- hydrogenated amorphous carbon with 36 atomic percent hydrogen (simulated as C96H54), one He atom: rev-vdW-DF2 on r2SCAN+rVV10 geometries (remark: not checked against measurements; the glass is a bond-switching model) solution energy at the most stable site (relative to the free gas, negative if bound, median of 5 cells) -0.06 eV
- Si32P4O74 supercell representing PSG with Si/P = 8, one CO molecule: r2SCAN on r2SCAN+rVV10 geometries (remark: not checked against measurements; the glass is a bond-switching model) solution energy at the most stable site (relative to the free gas, negative if bound, median of 5 cells) -0.06 eV
- borophosphosilicate glass with three B and two P to 14 Si (modelled as Si28B6P4O75), one NO molecule: rev-vdW-DF2 on r2SCAN+rVV10 geometries (remark: not checked against measurements; the glass is a bond-switching model; the search can miss sites where the gas takes an electron or reacts) solution energy at the most stable site (relative to the free gas, negative if bound, median of 5 cells) -0.30 eV
- Ga2O3 (amorphous), one H2 molecule: rev-vdW-DF2 on r2SCAN+rVV10 geometries (remark: not checked against measurements; a learned potential made the glass; for the intact gas, which may also react with the glass; in some cells a lower site may be missing) solution energy at the most stable site (relative to the free gas, negative if bound, median of 5 cells) 0.15 eV
- low-density amorphous SiO2 network, one Kr atom: rev-vdW-DF2 on r2SCAN+rVV10 geometries (remark: not checked against measurements; the glass is a bond-switching model) solution energy at the most stable site (relative to the free gas, negative if bound, median of 5 cells) -0.26 eV
- Si4O5N2 (amorphous), one HF molecule: rev-vdW-DF2 on r2SCAN+rVV10 geometries (remark: not checked against measurements; a learned potential made the glass; for the intact gas, which may also react with the glass) solution energy at the most stable site (relative to the free gas, negative if bound, median of 5 cells) -0.50 eV
- amorphous Al2O3, one He atom: r2SCAN+rVV10 (remark: not checked against measurements; a learned potential made the glass) solution energy at the most stable site (relative to the free gas, negative if bound, median of 5 cells) 0.11 eV, ZPE-corrected solution energy at the most stable site (relative to the free gas, negative if bound, median of 5 cells) 0.16 eV
- amorphous SiO2 containing one OH for every six silicon atoms (simulated as Si36O75H6), one Ne atom: r2SCAN+rVV10 (remark: not checked against measurements; the glass is a bond-switching model) solution energy at the most stable site (relative to the free gas, negative if bound, median of 5 cells) -0.16 eV, ZPE-corrected solution energy at the most stable site (relative to the free gas, negative if bound, median of 5 cells) -0.15 eV
- HfSiO4 (amorphous), one H2 molecule: rev-vdW-DF2 on r2SCAN+rVV10 geometries (remark: not checked against measurements; a learned potential made the glass) solution energy at the most stable site (relative to the free gas, negative if bound, median of 5 cells) -0.17 eV
- amorphous hydrogenated silicon with 10 at.% hydrogen content (simulated as H12Si108), one triplet O2 molecule: r2SCAN+rVV10 (remark: not checked against measurements; a learned potential made the glass; the search can miss sites where the gas takes an electron or reacts; for the intact gas, which may also react with the glass; in some cells the gas is partly an ion, which semilocal DFT favours, or some of the gas's spin passes to the glass, or another electronic state may be lower) solution energy at the most stable site (relative to the free gas, negative if bound, median of 5 cells) -0.15 eV, ZPE-corrected solution energy at the most stable site (relative to the free gas, negative if bound, median of 5 cells) -0.14 eV
- organosilicate glass (SiCOH) with CH2 as a quarter of its bridges (modelled as Si32C16O48H32), one HF molecule: rev-vdW-DF2 on r2SCAN+rVV10 geometries (remark: not checked against measurements; the glass is a bond-switching model) solution energy at the most stable site (relative to the free gas, negative if bound, median of 5 cells) -0.54 eV
- amorphous sp²-BN, one N2 molecule: rev-vdW-DF2 on r2SCAN+rVV10 geometries (remark: not checked against measurements; the glass is a bond-switching model; for the intact gas, which may also react with the glass) solution energy at the most stable site (relative to the free gas, negative if bound, median of 5 cells) -0.27 eV
- a-SiC:H with 42 at.% H (modeled as Si40C44H60), one Cl2 molecule: r2SCAN+rVV10 (remark: not checked against measurements; the glass is a bond-switching model; for the intact gas, which may also react with the glass) solution energy at the most stable site (relative to the free gas, negative if bound, median of 3 cells) -0.26 eV, ZPE-corrected solution energy at the most stable site (relative to the free gas, negative if bound, median of 3 cells) -0.23 eV
- AlN (amorphous), one Ne atom: PBE0-D3(BJ) on r2SCAN+rVV10 geometries (remark: not checked against measurements; a learned potential made the glass; in some cells counted from a lower form of the glass) solution energy at the most stable site (relative to the free gas, negative if bound, median of 5 cells) 1.14 eV
- organosilicate glass (SiCOH) with one methyl group to each Si (modelled as Si22C22O33H66), one He atom: rev-vdW-DF2 on r2SCAN+rVV10 geometries (remark: not checked against measurements; the glass is a bond-switching model) solution energy at the most stable site (relative to the free gas, negative if bound, median of 5 cells) -0.04 eV
- Sc2O3 (amorphous), one H2O molecule: PBE0-D3(BJ) on r2SCAN+rVV10 geometries (remark: not checked against measurements; a learned potential made the glass; for the intact gas, which may also react with the glass) solution energy at the most stable site (relative to the free gas, negative if bound, median of 5 cells) -0.12 eV